Calculated properties

1. bilayer of GaSe-type Ga2SSe (S-Ga-Ga-Se from the bottom) on H-MoTe2 midway between AbA BaaB and AbA CbbC stacking, registry given bottom first, anions in caps, strained to a shared lattice constant a: r²SCAN+rVV10 (remark: not checked against measurements) energy relative to AbA BaaB stacking 19.05 meV per unit cell, interlayer distance between facing atomic planes 3.521 Å, electrostatic potential jump from the vacuum below to the vacuum above 248.0 mV